KCuPaS4 (P21/m) by r²SCAN => bandgap calculated with spin–orbit coupling (SOC) 0.00 eV